Ag2MnSiS4 (space group I-42m); HSE06; net spin moment 0.62 μ_B/atom
FeCo2 (space group C2/m); r2SCAN; net spin moment 2.16 μ_B/atom
CrTeSe₄ (space group P2/m, no. 10); LDA; net spin moment 0.36 μ_B/atom
Co₄Ni₃(0001) surface (space group P6₃/m, no. 176), 4.0 Å film; HSE06; net spin moment 1.57 μ_B/atom
Mn₂Ag₂AsS₆(110) surface (space group C2/m, no. 12), 5.1 Å film; HSE12 (remark: not the ground state); net spin moment 0.82 μ_B/atom
Co2Ru4Ge2Si (space group Amm2); optB88-vdW; net spin moment 0.48 μ_B/atom
CsCrSe₂(11-20) surface (space group R-3m, no. 166), 3.9 Å film; HISS; net spin moment 0.75 μ_B/atom
Ti₄Cu₅Ag (space group Cmmm, no. 65); HSE06; net spin moment 0.34 μ_B/atom
Li3CeSb2 (space group P-3m1), (10-10) surface, 11.8 Å film; HSE06; net spin moment 0.17 μ_B/atom
FeCo₂Pt, slab model of the (100) surface, about 7 Å thick, with Cu for the outermost Fe; r2SCAN; net spin moment 1.43 μ_B/atom
FeCoSi, slab model of the (010) surface, about 7 Å thick, with Zr for the outermost Co; PBEsol; net spin moment 0.49 μ_B/atom
λ-MnO₂(001) surface, 8.0 Å film; r2SCAN (remark: not the ground state); net spin moment 1.00 μ_B/atom
NiNbGe₂(101) surface (space group P4/nmm, no. 129), 10.1 Å film; PBEsol; net spin moment 0.00 μ_B/atom
Sc₂MnRh₃(100) surface (space group Cmmm, no. 65), 4.4 Å film; r2SCAN; net spin moment 0.77 μ_B/atom
ZrMnPt₂(100) surface (space group I4/mmm, no. 139), 12.0 Å film; LDA; net spin moment 0.92 μ_B/atom
MoRhCo₂ (space group P3m1, no. 156); PBEsol; net spin moment 0.65 μ_B/atom
MnSnSb₂O₈(010) surface (space group Cmmm, no. 65), 3.4 Å film; LDA (remark: not the ground state); net spin moment 0.27 μ_B/atom
Ni₄Cu₃(100) surface (space group I4/mmm, no. 139), 3.7 Å film; PBEsol; net spin moment 0.35 μ_B/atom
FeCo₅(110) surface (space group P4/mmm, no. 123), 6.9 Å film; TM; net spin moment 1.93 μ_B/atom
Hf₂IrCo₂, slab model of the (100) surface, about 10 Å thick (on the ordered crystal's own axes); LDA; net spin moment 0.17 μ_B/atom
Cs2IrFCl5 (space group I4mm), (100) surface, 3.6 Å film; r2SCAN+D3(BJ); net spin moment 0.11 μ_B/atom
AgMnSe₂(10-10) surface (space group P-3m1, no. 164), 6.5 Å film; PBEsol; net spin moment 1.00 μ_B/atom
V₃Sn₅Ge (space group C2, no. 5); r2SCAN; net spin moment 0.33 μ_B/atom
LuCu₂O₄ (space group I4₁/a, no. 88); HSE06; net spin moment 0.14 μ_B/atom
Mg4NiRhCo2Sb4 (space group I222); HSE06; net spin moment 0.29 μ_B/atom
B2 UAs(110) surface, 7.3 Å film; HSEsol; net spin moment 1.52 μ_B/atom
Co2Ni7 (space group P-31m); HSE06; net spin moment 1.09 μ_B/atom
MnCo₄Ga₅(110) surface (space group P4/mmm, no. 123), 5.9 Å film; HSE06 (remark: doubtful); net spin moment 1.05 μ_B/atom
EuTiO₃Cl, slab model of the (100) surface, about 9 Å thick; r2SCAN; net spin moment 1.00 μ_B/atom
TaPd6Cu5, (010) film, about 12 Å thick ({110} on the underlying tetragonal axes), with Ni for the outermost Cu; HSE06; net spin moment 0.17 μ_B/atom
Co₃PdNi₂(110) surface (space group P4/mmm, no. 123), 5.3 Å film; r2SCAN; net spin moment 1.33 μ_B/atom
fcc NpH₂(111) surface, 5.9 Å film; rVV10 (remark: not the ground state); net spin moment 1.39 μ_B/atom